A defect pair of an As-for-Si substitution and a Mg-for-Si substitution in 4H-silicon carbide (4H polytype, charge +1, spin 1, on the hexagonal site of Si and the quasi-cubic site of Si, about Cs symmetry, nucleus: C with 3 Si at 1.85 to 1.86 Å and 1 Mg at 2.13 Å, with the most spin) was studied in HSE06, where its A(¹³C) principal value (smallest in magnitude) equals -2.57 MHz, its ¹³C hyperfine tensor eigenvalue with the second-largest absolute value equals -3.52 MHz, its ¹³C hyperfine tensor eigenvalue with the largest absolute value equals 68.9 MHz and its core polarisation term of the ¹³C isotropic HFCC equals -28.0 MHz.

Within HSE06, a defect pair of a substitutional O atom and a substitutional S atom in carbon (#227) (charge +1, spin 1/2, about Cs symmetry, nucleus: C with 4 C at 1.50 to 1.56 Å, 1.5 Å from the atom with the most spin) is found to have an A(¹³C) principal value (smallest in magnitude) of -16.8 MHz, a ¹³C hyperfine tensor eigenvalue with the second-largest absolute value of -18.3 MHz, a ¹³C hyperfine tensor eigenvalue with the largest absolute value of -19.8 MHz and a core polarisation term of the ¹³C isotropic HFCC of 3.17 MHz.